DFT results

Within r2SCAN, zinc succinate (ZnH4C4O4) (C2) is found to have a calculated band gap of 5.54 eV.
Within r2SCAN, Tl2PaNpO6 (I4/mmm) is found to have a hole mass (in the ab plane) of 4.3 m_e and a hole mass (along c) of 18 m_e.
Within r2SCAN, Ti3CoAu (Cmcm) is found to have a shear modulus of 57.1 GPa, a Young's modulus of 150 GPa, a Poisson ratio of 0.32, a density of 8.55 g/cm³, a hydrostatic bulk modulus of 137 GPa and a universal anisotropy index of 0.74.
WFe6Al5 (Cmmm) was studied in r2SCAN, where its net magnetic moment equals 0.00 μB per atom.
Within r2SCAN, TlNpO3(TeO3) (P1) is found to have a nearest neighbours (Np–O) of 1.81 Å, a nearest neighbours (Te–O) of 1.88 Å and a nearest neighbours (Tl–O) of 2.63 Å.
Within r2SCAN, La3CuGa2 (Pnma) is found to have a states at the Fermi level of 0.58 per eV per atom.
Within r2SCAN+rVV10, SrRh4Bi12 (Im-3) is found to have a unscreened plasma energy of free electrons of 2.36 eV, a lowest plasmon of 14.63 eV, a plasmonic quality −ε1/ε2 at 633 nm of 0.01, a sunlight absorbed by an opaque piece of 40 %, a daylight through a 10 nm film of 15 % and a mean interband ε2 from 800 to 2500 nm of 38.
Within r2SCAN, Li2RhSi2 (R-3m) is found to have a volume of 12.4 Å³ per atom.